Calculated properties

hcp La (P63/mmc) by r2SCAN+rVV10 => bulk modulus 25 GPa [lab value: La (dhcp, P63/mmc): bulk modulus = 24.3 GPa]
TiCSi2O8 (C2) by MACE-MPA-0 (machine-learned potential) => bulk modulus 27 GPa